[HSE06] intermetallic Mg5Bi, (10-10) slab, thickness ≈ 8 Å, indexed as {11-20} in the underlying hexagonal cell, Al substituted for the outermost Mg (remark: doubtful): near-Fermi-level density of states (DOS, window half-width ≈ 0.2 eV) = 0.258 states/eV per atom
[r2SCAN] tetragonal intermetallic TiIr4Zn2Ga (#123), neutral Ga vacancy (VGa), 32-atom cell, μi = μi(pure element): defect formation enthalpy ΔHf = 3.57 eV
[HISS] tetragonal intermetallic Fe4Pt4Ni(110) surface (#139), slab thickness = 11.4 Å (remark: doubtful: the run may have ended in a false, metastable or unconverged electronic or spin state): magnetic moment per atom = 1.76 μB per atom
[LDA] tetragonal intermetallic Y4Sc3 (#139): near-Fermi-level density of states (DOS, window half-width ≈ 0.2 eV) = 1.629 states/eV per atom
[HSE06] rhombohedral Na2ZrTeO6(11-20) surface (#148), slab thickness = 8.3 Å: theoretical Eg = 3.68 eV
[PBEsol] tetragonal intermetallic BaMn2Bi2(100) surface (#139), slab thickness = 6.8 Å (remark: not the ground state): avg. NN distance rNN = 2.782 angstrom, height difference between the highest and lowest nuclei in the film = 4.790 angstrom, shortest nearest-neighbor distance = 2.619 angstrom
[r2SCAN] orthorhombic intermetallic W5Mo3 (#25), neutral Mo vacancy (VMo) (next to 2 Mo and 6 W), 32-atom supercell: average outward breathing displacement of the defect's nearest neighbours = -0.025 angstrom, largest displacement magnitude among host-lattice atoms = 0.032 angstrom
[HISS+SOC] PbTe2 (Pnnm), (001) surface, 4.7 Å film: EA = 4.04 eV